Computed values

* intermetallic IrCu2Zn (I-4m2): r2SCAN meta-GGA EFG Vzz (Zn) -2.19 ×10²¹ V/m², asymmetry parameter of the electric field gradient at Zn 0.00, modulus of the zinc nuclear quadrupole coupling e²Qq/h 6.47 MHz, highest Zn NQR frequency 1.94 MHz
* half-Heusler TbNiSb (F-43m): r2SCAN meta-GGA ΔHf -1.01 eV per atom
* TiTa2Ru3 (P4/mmm): r2SCAN meta-GGA Ti 3d partial density of states at the Fermi level per eV per Ti atom 0.48, Ta 5d partial density of states at the Fermi level per eV per Ta atom 1.02, Ru 4d partial density of states at the Fermi level per eV per Ru atom 0.63
* intermetallic CuZn4 (I4/m): r2SCAN meta-GGA G-modulus 29.2 GPa, modulus of elasticity 80.4 GPa, lateral contraction ratio ν 0.38, density 8.12 g/cm3, hydrostatic bulk modulus 108 GPa, universal anisotropy 0.32
* ordered MgIn0.5Ga2.5 (Pbam): r2SCAN meta-GGA reflectance at a wavelength of 450 nm 86 %, reflectance at a wavelength of 550 nm 87 %, reflectance at a wavelength of 633 nm 90 %, reflectance at a wavelength of 650 nm 90 %
* Cs3HI2 (P-3m1): r²SCAN+rVV10 CBM effective mass 0.54 mₑ
* intermetallic TaRuCu2 (I4/mmm): r2SCAN meta-GGA imaginary part of the interband dielectric function at 0.5 eV 21, imaginary part of the interband dielectric function at 0.75 eV 18, imaginary part of the interband dielectric function at 1 eV 26, imaginary part of the interband dielectric function at 1.25 eV 32, imaginary part of the interband dielectric function at 1.5 eV 29, imaginary part of the interband dielectric function at 2 eV 29
* InSbBr6 (C2): r²SCAN+rVV10 elastic modulus c44 5.3 GPa, elastic modulus c55 5.4 GPa, elastic modulus c66 8.5 GPa, elastic modulus c15 0.2 GPa, elastic modulus c25 -0.6 GPa, elastic modulus c35 -0.4 GPa
* lithium bismuth plutonium selenide Li3Bi2PuSe6 (C2/m): r2SCAN meta-GGA bismuth 6s occupation number per atom 2.0, mean energy of the filled bismuth 6s states measured from the valence band edge -10.34 eV, bismuth 6p occupation number per atom 2.2, plutonium 6d occupation number per atom 2.0, plutonium 5f occupation number per atom 5.3, mean energy of the filled plutonium 5f states measured from the valence band edge -0.55 eV
* ZrCuZn2 (Cmcm): r2SCAN meta-GGA G-modulus 58.0 GPa, modulus of elasticity 151 GPa, lateral contraction ratio ν 0.30, density 7.70 g/cm3, hydrostatic bulk modulus 126 GPa, universal anisotropy 0.92
* AgPaSiO5 (C2/c): r2SCAN meta-GGA mean Bader basin volume V_Bader of Ag 21.7 Å³, mean Bader basin volume V_Bader of Pa 15.7 Å³, mean Bader basin volume V_Bader of Si 2.9 Å³, mean Bader basin volume V_Bader of O 16.1 Å³
* rubidium potassium gold arsenide RbKAuAs (Ama2): r²SCAN with spin–orbit coupling magnitude of the valence-band spin splitting 5 meV, k-linear spin-splitting coefficient of the valence band 0.07 eV Å, CB spin splitting 15 meV, spin-splitting coefficient α for conduction electrons 0.22 eV Å